Calculated properties

According to r2SCAN+SOC, a neutral missing Au atom in AuCa2Sr2 [#12] (supercell size: 30 atoms, reference: pure elements) (remark: doubtful: it includes the strain energy of another functional's geometry) has an energy of formation of 2.01 eV.
According to hybrid DFT (HSE06), a neutral missing W atom in Pt2WTiSi4 [#123] (supercell size: 32 atoms, reference: pure elements) (remark: doubtful: it includes the strain energy of another functional's geometry) has an energy of formation of 1.06 eV.
At the DFT (r2SCAN) level, a neutral Zn-on-Pd antisite defect in Zn2Cu2PdTi2 [#166] (supercell size: 28 atoms, reference: pure elements) shows an energy of formation of 0.70 eV.
At the TM level, a neutral In vacancy (9-fold site) in Ni3AuIn2 [P-6m2] (36-atom cell, from the pure elements) (remark: doubtful: it includes the strain energy of another functional's geometry) shows an energy of formation of 3.42 eV.
According to DFT (r2SCAN), a neutral Pt vacancy in CaPt3B [P-6m2] (30-atom cell, from the pure elements) has an energy of formation of 2.33 eV.
According to hybrid DFT (HSE06), a neutral Ge vacancy (site 1 of 3) in Ge3Si3N8 [Cc] (28-atom cell, from the pure elements) (remark: doubtful: it includes the strain energy of another functional's geometry) has an energy of formation of 7.87 eV.
According to DFT-PBEsol, a neutral missing Hf atom in Al3PtHf3Ge2 [#157] (supercell size: 27 atoms, reference: pure elements) has an energy of formation of 1.63 eV.
According to DFT-PBEsol, a neutral missing Sr atom (site 2 of 2) in TiTa2Sr3O9 [#164] (supercell size: 30 atoms, reference: pure elements) has an energy of formation of 2.42 eV.
According to SevenNet-0 (machine-learned potential), a neutral missing O atom (site 4 of 5) in Ti4Pb2O9F2 [#12] (supercell size: 34 atoms, reference: pure elements) has an energy of formation of 4.96 eV.
According to hybrid DFT (HSE06), a neutral missing Te atom (site 2 of 2) in ordered Cd0.5Hg0.5Se0.25Te0.75 [#25] (supercell size: 32 atoms, reference: pure elements) has an energy of formation of 2.19 eV.
At the DFT-PBEsol level, a neutral missing Hf atom in Ni4PtHf [#216] (supercell size: 24 atoms, reference: pure elements) shows an energy of formation of 6.33 eV.
At the hybrid DFT (HSE06) level, a neutral missing Mn atom in MnMg3O4 [#65] (supercell size: 32 atoms, reference: pure elements) (remark: doubtful: it includes the strain energy of another functional's geometry) shows an energy of formation of 3.16 eV.